First-principles data

Compound & Space group & Functional & Result \\
\hline
AgCdGaTe₃ & Cm & r²SCAN+rVV10 & mean Bader charge on silver atoms 0.14 e; mean Bader charge on cadmium atoms 0.59 e; mean Bader charge on gallium atoms 0.72 e; mean Bader charge on tellurium atoms -0.48 e \\
Ba₃SrNb₂O₉ & P6₃/mmc & r2SCAN meta-GGA & ab-plane effective electron mass 1.9 m₀; conduction-band effective mass along c 2.0 m₀ \\
HfTiBi & Pnma & r2SCAN meta-GGA & maximum spin moment within an atomic sphere 0.62 μ_B \\
BaCuNpSe₃ & P2₁/m & HSE06 hybrid DFT & calculated energy gap 0.99 eV \\
Cu₂MnCl₆ & P2₁/c & r²SCAN+U shifted to the HSE06 gap & refractive index at 589 nm for light polarized at 32° to a 1.52; refractive index at 589 nm at 56° to the c axis 2.10; nb(589 nm) 2.31 \\
Zr₂Ru₆B & Fm3̄m & r2SCAN meta-GGA & CIELAB lightness 79; a* value -1; CIELAB b* 3; C*ab 3 \\
VCr2Ge & Ama2 & r2SCAN meta-GGA & V local moment -0.69 μ_B \\
C9H6Cl2N2S & P21/c & r²SCAN+rVV10 & H–N nearest-neighbor distance 1.04 angstrom; C–H nearest-neighbor distance 1.08 angstrom; C–N nearest-neighbor distance 1.32 angstrom; nearest-neighbour C–C distance 1.36 angstrom; C–Cl nearest-neighbor distance 1.73 angstrom; C–S nearest-neighbor distance 1.73 angstrom \\
La2Ga3 & Cmcm & r2SCAN meta-GGA & interband part of Im ε(ω) at a photon energy of 0.5 eV 47; interband part of Im ε(ω) at a photon energy of 0.75 eV 35; interband part of Im ε(ω) at a photon energy of 1 eV 28; interband part of Im ε(ω) at a photon energy of 1.25 eV 19; interband part of Im ε(ω) at a photon energy of 1.5 eV 19; interband part of Im ε(ω) at a photon energy of 2 eV 19 \\
Ca4BiNSe & Cmcm & r²SCAN+rVV10 shifted to the HSE06 gap & n (E ∥ a, λ = 589 nm) 3.20; nb(589 nm) 2.98; refractive index for 589 nm light polarised parallel to the c-axis 3.18 \\
La₃Pd₂Ge₄ & C2/m & r2SCAN meta-GGA & lanthanum 5d density of states at the Fermi energy per eV per lanthanum atom 0.59; lanthanum 4f density of states at the Fermi energy per eV per lanthanum atom 0.068; palladium 4d density of states at the Fermi energy per eV per palladium atom 0.26; germanium 4s density of states at the Fermi energy per eV per germanium atom 0.014; germanium 4p density of states at the Fermi energy per eV per germanium atom 0.42 \\
Au₂AsP₂ & C2/m & r2SCAN meta-GGA & As-site Vzz -11.1 ×10²¹ V/m²; asymmetry parameter of the electric field gradient at As 0.15; As NQCC (absolute value) 83.2 MHz; highest ν_NQR(As) 41.8 MHz; P-site Vzz -7.13 ×10²¹ V/m²; asymmetry parameter of the electric field gradient at P 0.70 \\
NiZn₅ & Amm2 & r2SCAN meta-GGA & absorption cross section per particle volume (C_abs/V) for a small sphere immersed in water, 400 to 700 nm 11 μm²/μm³; absorption cross section per particle volume (C_abs/V) for a small sphere immersed in water, 700 to 1350 nm 5.1 μm²/μm³ \\
BiMnO₃ & P2₁/c & r²SCAN+U & E_form -1.68 eV per atom \\
Ca₂MgPtO₆ & P2₁/c & r2SCAN meta-GGA & calculated energy gap 0.00 eV \\
Bi2ZnVO6 & Cm & r²SCAN+U & separation of the two highest valence bands in the VBM spin channel 0.89 eV \\
SrCaY₂Te₄ & P2/m & r²SCAN+rVV10 & mean Bader charge on strontium atoms 1.39 e; mean Bader charge on calcium atoms 1.42 e; mean Bader charge on yttrium atoms 1.70 e; mean Bader charge on tellurium atoms -1.55 e \\
Ba₂SmInSe₅ & Cmc2₁ & r²SCAN+rVV10 & elastic tensor component C44 19.6 GPa; elastic tensor component C55 34.1 GPa; elastic tensor component C66 25.4 GPa \\
SrPt₂AlGe & P4/nmm & r2SCAN meta-GGA & unscreened plasma frequency 5.04 eV; root-mean-square Fermi velocity 6.08 ×10⁵ m/s; product of electrical resistivity ρ and carrier mean free path λ 12.1 ×10⁻¹⁶ Ω m²; ħω_p,min 3.91 eV; maximum plasma frequency 5.52 eV; ρλ along the most favorable axis 9.73 ×10⁻¹⁶ Ω m² \\
Bi₄MnS₇ & C2/m & r2SCAN meta-GGA & average atomic basin volume of bismuth from Bader analysis 22.5 Å³; average atomic basin volume of manganese from Bader analysis 12.3 Å³; average atomic basin volume of sulfur from Bader analysis 27.9 Å³ \\
Fr₃YbF₆ & R3̄m & r2SCAN meta-GGA & calculated energy gap 1.22 eV \\
HfTi₂Nb & P4/mmm & r2SCAN meta-GGA & real part of the relative permittivity at 633 nm -2.9; absorptive part ε2 of the complex permittivity for 633 nm light 15 \\
Cs₂AmO₄ & I4/mmm & r²SCAN shifted to the HSE06 gap & calculated energy difference ΔE (absorption onset minus band gap) 0.20 eV; E_onset (direct absorption, α = 10/μm) 2.25 eV; limiting efficiency of a 0.5-micrometre-thick solar cell based on the direct absorption spectrum 22.1 % \\
Tl₂PuCl₆ & C2/m & r²SCAN+U & Pu–Cl nearest-neighbor distance 2.59 angstrom; Tl–Cl nearest-neighbor distance 3.24 angstrom \\
YMg₁₅ & P6̄m2 & r2SCAN meta-GGA & average atomic basin volume of yttrium from Bader analysis 23.5 Å³; average atomic basin volume of magnesium from Bader analysis 21.6 Å³ \\
CsLiAc₂O₄ & Cmcm & r²SCAN + SOC & SOC-induced valence-band spin splitting 0.00 meV; valence-band spin-splitting strength αv 0.00 eV Å; conduction band spin-splitting energy 0.00 meV; spin-splitting strength α in the conduction band 0.00 eV Å \\
Ru₃Pt₂ & C2/m & r2SCAN meta-GGA & mean ε2 over 800–2500 nm (interband only, no Drude term) 95 \\
Sr₂AgGe₃ & Fmmm & r2SCAN meta-GGA & average atomic basin volume of strontium from Bader analysis 20.2 Å³; average atomic basin volume of silver from Bader analysis 26.7 Å³; average atomic basin volume of germanium from Bader analysis 28.1 Å³ \\
Cs₃BSe₃O₁₂ & P2₁/c & r²SCAN shifted to the HSE06 gap & n(0) 1.62; ion-clamped dielectric constant 2.64; real part of the complex refractive index at 589 nm 1.64; birefringence Δn at long wavelengths 0.015; birefringence at 589 nm 0.015; Abbe number 55 \\
Mn₂FeAlO₆ & P1 & r²SCAN+U & elastic tensor component C24 7.5 GPa; elastic tensor component C25 -3.7 GPa; elastic tensor component C26 -4.9 GPa; elastic tensor component C34 24.9 GPa; elastic tensor component C35 5.8 GPa; elastic tensor component C36 -6.8 GPa \\
PuB₂O₆ & C2 & r²SCAN+rVV10 & hole mass along the b-axis 1.8 m₀; hole effective mass at 25° from [101] 21 m₀ \\
B2 ScRh & Pm-3m & r2SCAN meta-GGA & number of electrons in occupied 3d states per Sc atom 1.8; Sc 3d-band center vs. EF (occupied states) -2.74 eV; number of electrons in occupied 4d states per Rh atom 8.4; Rh 4d-band center vs. EF (occupied states) -2.97 eV \\